Calculated properties

Compound & Case & Method & Remark & Result \\
\hline
AcBbA BcCaB-stacked α-In$_2$Se$_3$ bilayer with the fourfold-coordinated sides facing inward & sites lettered from the bottom, anions in capitals & DFT (LDA) & not checked against measurements; a layer's own planes slip at some shifts, so it may keep its form only by symmetry & interlayer spacing between the facing atomic planes 2.892 Å; electrostatic potential step (vacuum above minus below) -13.7 mV; interlayer shear mode of rigid layers 13.0 cm-1; interlayer breathing mode of rigid layers 22.4 cm-1; mean electrostatic potential at the upper layer's atoms minus the lower's -15.4 mV \\
2L WS$_2$ (3R, AbA/BcB) & at +2% biaxial strain, sites lettered from the bottom, anions in capitals & r²SCAN+rVV10 & not checked against measurements & interlayer spacing between the facing atomic planes 3.111 Å; electrostatic potential step (vacuum above minus below) -59.1 mV; interlayer shear mode of rigid layers 16.9 cm-1; interlayer breathing mode of rigid layers 29.1 cm-1; splitting of the top two valence bands at K 66 meV; mean electrostatic potential at the upper layer's atoms minus the lower's -59.0 mV \\